WMoF6 in R-3 by r²SCAN+U -> net magnetic moment μ 0.00 μB per atom
cubic Ba4GeP4 in No. 218 by r²SCAN+rVV10 shifted to the HSE06 gap -> static refractive index n(0) 2.83, ε∞ 7.99, 589 nm refractive index 3.51, direct absorption onset at α = 1 μm⁻¹ 1.71 eV, theoretical excess of the optical onset over the energy gap 0.04 eV, direct absorption onset at α = 10 μm⁻¹ 2.04 eV
monoclinic C8H6O5Pb in No. 14 by r²SCAN+rVV10 -> theoretical lowest direct bandgap 3.42 eV, theoretical band gap including spin-orbit coupling 3.36 eV
SrSnV2O8 in C2/c by r²SCAN -> formation energy -2.59 eV per atom
tetragonal HfBa2S4 in No. 139 by r²SCAN+rVV10 -> n-type DOS effective mass 0.91 m_e, effective density of states for electrons at T = 300 K 2.2e+19 cm^-3, ΔE to next CB 0.93 eV, valence-band hole effective mass 1.0 m_e, density-of-states mass md* for holes 2.2 m_e, Nv at 300 K 8.3e+19 cm^-3
LuNiAl in P-62m by r²SCAN -> formation energy -0.63 eV per atom
monoclinic Cs2C2O4 in No. 14 by r²SCAN -> B/G ratio 2.51, speed of longitudinal sound waves 3.08 km/s, vt 1.57 km/s, average speed of sound 1.76 km/s, characteristic Debye temperature Θ 195 K, theoretical minimum κL 0.48 W/mK
tetragonal AlCaSi in No. 109 by r²SCAN -> imaginary part of the dielectric constant due to interband transitions at 3 eV 17, imaginary part of the dielectric constant due to interband transitions at 5 eV 7.3